La2SbTe3 in P4/nmm
functional: PBEsol
volume per atom: 30.4 A^3/atom

Al3Pd3PtGe in R3, #146
functional: HSE06
density of states within about 0.4 eV of the Fermi energy: 0.215 states/eV per atom

AgPt2, (11-20)-cut slab, ≈12-Å-thick layer, film plane {110} in the underlying cubic frame, outermost Ag exchanged for Cu
functional: r2SCAN
work function Φ: 5.04 eV

Al3NiAuPtZr2Hf in Imm2, #44
functional: SevenNet-l3i5 (machine-learned potential)
polycrystalline shear wave velocity: 1.664 km/s
Debye temperature Θ_D from the average sound velocity: 215.6 K

MnFe2Al3, (101) film, about 8 Å thick ({310} on the underlying cubic axes), with Ga for the outermost Al
functional: PBEsol
remark: doubtful
near-E_F spin polarization: -47.83 %

neptunium triiodide (0001) in P63/m, #176, 6.8 Å thick
functional: PBEsol
remark: not the ground state
average nearest-neighbor distance ⟨d_NN⟩: 3.119 Å
film thickness measured between the outermost atomic centers: 5.074 Å
minimum nearest-neighbour distance: 3.085 Å

CsCl-type RuV, Ge substitutional on vanadium, doped with 25% germanium
functional: optB88-vdW
near-E_F spin polarization: 52.40 %
total spin magnetic moment of the cell: 2.55 μB
largest on-site spin moment: 0.868 μB

Pb7S4Se3 in C2/m, #12, neutral S vacancy (site 2 of 2), 42-atom host supercell, chemical potentials taken from the elemental phases
functional: r2SCAN+rVV10
formation energy: 2.64 eV

Zr4AuN3 in P63/mmc, neutral Au vacancy, 48-atom cell, from the pure elements
functional: PBEsol
formation energy: 2.00 eV

TiMoC in R3m, (11-20) surface, 9.1 Å film
functional: PBEsol
work function Φ: 3.42 eV

Mo7Nb in R-3m, #166, neutral antisite Mo on the Nb sublattice, supercell of 32 atoms, under molybdenum-rich conditions
functional: PET-MAD-S 1.6 (machine-learned potential)
formation energy: -0.04 eV

ordered NbSe0.25S2.75 in Pm, #6
functional: rev-vdW-DF2
volume per atom: 18.8 A^3/atom